At the r²SCAN level, Ho2Ni2Pb (space group Cmmm) shows a mean atomic volume of 20.3 A^3/atom.
At the r²SCAN level, Ba5 O1 S4 (space group R3̄m) shows a mean atomic volume of 30.4 A^3/atom.
At the HSEsol level, Cd1 Pb11 Sn4 Te16 (space group Cm) (treated as non-magnetic) shows a mean atomic volume of 32.4 A^3/atom.
According to HSE06, Ba24W7SeO48 (space group Fm-3m) has a mean atomic volume of 17.1 A^3/atom.